Calculated properties

RhCu₇ (Fm3̄m) by Meep, on r2SCAN => wire grid polarizer contrast ratio at 365 nm 21.1 dB, wire grid polarizer transmission (365 nm) 65 %
Gd₂RhAl₆Si₄ (R3̄m) by Meep, on r2SCAN => wire grid polarizer contrast ratio at 365 nm 31.7 dB, wire grid polarizer transmission (365 nm) 65 %
Y₅Re₂O₁₂ (C2/m), gap: own, wavelength: 365, period: 100, width: 30, height: 150 by Meep, on r2SCAN => wire grid polarizer contrast ratio at 365 nm 2.7 dB, wire grid polarizer transmission (365 nm) 90 %
Ba3Tl4Pb7 (C2/m) by Meep, on r2SCAN => wire grid polarizer contrast ratio at 365 nm 27.3 dB, wire grid polarizer transmission (365 nm) 71 %
Ti₃Mn (Immm) by Meep, on r2SCAN+rVV10 => wire grid polarizer contrast ratio at 365 nm 37.5 dB, wire grid polarizer transmission (365 nm) 66 %
Y4HfN5 (C2/m) by Meep, on r2SCAN => wire grid polarizer contrast ratio at 365 nm 12.1 dB, wire grid polarizer transmission (365 nm) 75 %
NbS₂ (P6̄m2) by Meep, on r2SCAN+rVV10 => wire grid polarizer contrast ratio at 365 nm 20.5 dB, wire grid polarizer transmission (365 nm) 69 %
CsBaBi2 (P4/mmm) by Meep, on r2SCAN => wire grid polarizer contrast ratio at 365 nm 20.2 dB, wire grid polarizer transmission (365 nm) 68 %
Hf2MnZn (P4/mmm) by Meep, on r2SCAN => wire grid polarizer contrast ratio at 365 nm 40.7 dB, wire grid polarizer transmission (365 nm) 63 %
TiNiSb (F4̄3m) by Meep, on r2SCAN => wire grid polarizer contrast ratio at 365 nm 34.5 dB, wire grid polarizer transmission (365 nm) 64 %
Sc₃Ru₂Au (P3̄m1) by Meep, on r2SCAN => wire grid polarizer contrast ratio at 365 nm 39.0 dB, wire grid polarizer transmission (365 nm) 63 %
V₅S₈ (C2/m) by Meep, on r2SCAN+rVV10 with the gap of HSE06 => wire grid polarizer contrast ratio at 365 nm 22.1 dB, wire grid polarizer transmission (365 nm) 69 %
HgGaSbTe (R3m), gap: HSE06, wavelength: 365, period: 100, width: 30, height: 150 by an index that was given by hand (remark: with an index that was given by hand) => wire grid polarizer contrast ratio at 365 nm 30.8 dB, wire grid polarizer transmission (365 nm) 65 %, Re(ñ) of the film at 365 nm 3.08, k (film, λ = 365 nm) 2.07
Zr₃Tc₂Ga (P3̄m1) by Meep, on r2SCAN => wire grid polarizer contrast ratio at 365 nm 41.6 dB, wire grid polarizer transmission (365 nm) 64 %
Ta₅GeSi₂ (I4/mcm) by Meep, on r2SCAN => wire grid polarizer contrast ratio at 365 nm 31.0 dB, wire grid polarizer transmission (365 nm) 65 %
Fe7Al3 (R-3m) by Meep, on r2SCAN+rVV10 => wire grid polarizer contrast ratio at 365 nm 26.9 dB, wire grid polarizer transmission (365 nm) 66 %
YMnSi (P4/nmm) by Meep, on r2SCAN => wire grid polarizer contrast ratio at 365 nm 24.7 dB, wire grid polarizer transmission (365 nm) 65 %
Na₂CuFeO₄ (P2/m) by Meep, on r2SCAN+U with the gap of HSE06 => wire grid polarizer contrast ratio at 365 nm 13.1 dB, wire grid polarizer transmission (365 nm) 69 %
CrTi₃S₆ (R3̄) by Meep, on r2SCAN => wire grid polarizer contrast ratio at 365 nm 15.8 dB, wire grid polarizer transmission (365 nm) 70 %
GdTaB4 (Pbam) by Meep, on r2SCAN => wire grid polarizer contrast ratio at 365 nm 29.2 dB, wire grid polarizer transmission (365 nm) 65 %
MnIrO4 (I41md), gap: own, wavelength: 365, period: 100, width: 30, height: 150 by Meep, on r2SCAN+rVV10 => wire grid polarizer contrast ratio at 365 nm 14.5 dB, wire grid polarizer transmission (365 nm) 71 %
Ba₃Pt₂Zn₂As₄ (P3̄m1) by Meep, on r2SCAN => wire grid polarizer contrast ratio at 365 nm 21.9 dB, wire grid polarizer transmission (365 nm) 68 %
Sc2Zr3Ge4 (Pnma), gap: HSE06, wavelength: 365, period: 100, width: 30, height: 150 by Meep, on r2SCAN => wire grid polarizer contrast ratio at 365 nm 28.9 dB, wire grid polarizer transmission (365 nm) 65 %
HfIn4C4 (P-3m1) by Meep, on r2SCAN => wire grid polarizer contrast ratio at 365 nm 32.2 dB, wire grid polarizer transmission (365 nm) 64 %
Y4Ni2InSi4 (C2/m) by Meep, on r2SCAN => wire grid polarizer contrast ratio at 365 nm 30.5 dB, wire grid polarizer transmission (365 nm) 65 %
Sr₂Ti₂As₂OF₂ (I4/mmm), gap: own, wavelength: 365, period: 100, width: 30, height: 150 by Meep, on r2SCAN => wire grid polarizer contrast ratio at 365 nm 19.9 dB, wire grid polarizer transmission (365 nm) 68 %
Sc₅SbTe₄ (R3̄m) by Meep, on r2SCAN+rVV10 => wire grid polarizer contrast ratio at 365 nm 19.6 dB, wire grid polarizer transmission (365 nm) 69 %
ScCuIn₂ (I4/mmm) by Meep, on r2SCAN+rVV10 => wire grid polarizer contrast ratio at 365 nm 29.1 dB, wire grid polarizer transmission (365 nm) 66 %
Mn₆AlSi (P4/mmm) by Meep, on r2SCAN => wire grid polarizer contrast ratio at 365 nm 32.3 dB, wire grid polarizer transmission (365 nm) 65 %
Nb₃VS₆ (P6₃22) by Meep, on r2SCAN => wire grid polarizer contrast ratio at 365 nm 25.4 dB, wire grid polarizer transmission (365 nm) 67 %
BaCr₂O₄ (Pmmn) by Meep, on r2SCAN with the gap of HSE06 => wire grid polarizer contrast ratio at 365 nm 0.0 dB, wire grid polarizer transmission (365 nm) 96 %
Mg₁₄AgIn (P3m1) by Meep, on r2SCAN => wire grid polarizer contrast ratio at 365 nm 21.7 dB, wire grid polarizer transmission (365 nm) 83 %